DFT results

| Compound | Space group | Case | Method | Remark | Result |
|---|---|---|---|---|---|
| ordered PtSe<sub>1.5</sub>Te<sub>0.5</sub> | Pm | isolated sheet, 2-layer | HSE12s | - | calculated band gap 0.4 eV |
| KTl | Cmce | neutral potassium vacancy (V<sub>K</sub>) (next to 6 K and 4 Tl), cell size N<sub>atoms</sub> = 24 | ωB97X | - | total spin magnetic moment of the cell 1 Bohr magnetons; highest spin moment of any atom 0.069 Bohr magnetons |
| MnCo<sub>4</sub> | I4/m | (110)-oriented surface, 3.9 Å thick layer | BEEF-vdW | - | work function φ 4.7 eV |
| MgYbGa<sub>4</sub> | P-6m2 | (11-20)-oriented surface, 8.7 Å thick layer | DFT-r2SCAN | - | surface formation energy 1.0 J/m2 |
| ScZrN<sub>2</sub> | P4/mmm | antimony on the scandium site (Sb<sub>Sc</sub>), 1/8 substitution | rMS-RPBEl | doubtful: it includes the strain energy of another functional's geometry | substitutional energy 7.0 eV |
| L21 TiCu<sub>2</sub>Al | - | niobium on the titanium site (Nb<sub>Ti</sub>), 1/8 substitution | DFT-HSE06 | - | substitutional energy 0.9 eV |
| W<sub>2</sub>Ga<sub>2</sub>Al<sub>7</sub> | - | (010)-oriented slab, film thickness ~12 Å, plane indexed on the ordered lattice, In replacing the outermost Ga atoms | DFT-HSE06 | - | calculated band gap 0.0 eV |
| Ga<sub>4</sub>AlBN<sub>4</sub>Sb<sub>2</sub> | Cm | - | DFT-r2SCAN | - | unit-cell edge length a 6.120 angstrom; unit cell dimension b 10.07 angstrom; unit-cell edge length c 6.095 angstrom; density 5.836 g cm⁻³; mean nearest-neighbour (NN) spacing 1.929 angstrom; angle between the a and c axes of the conventional cell 111.0 ° |
| Hf4NbC4N | R-3m | Ta substituting for Hf (next to 6 C), 1 in 16 | DFT-r2SCAN | - | DOS near E<sub>F</sub> (about ±0.4 eV) 0.225 states/eV per atom |
| Ag<sub>2</sub>GaBO<sub>4</sub> | I-4 | - | DFT-HSE06 | - | calculated widest gap in the density of states around E<sub>F</sub> 2.070 eV; calculated E<sub>LUMO</sub> − E<sub>HOMO</sub> 2.070 eV |
| YPt2B | P3212 | Pd substituting for Pt, 1 in 18 | PET-OMat-S (machine-learned potential) | - | substitutional energy 0.5 eV |
| Ba2AgSn2 | C2/m | - | DFT-PBEsol | - | mean bond length at the Ag site for 10-fold coordination 3.348 angstrom |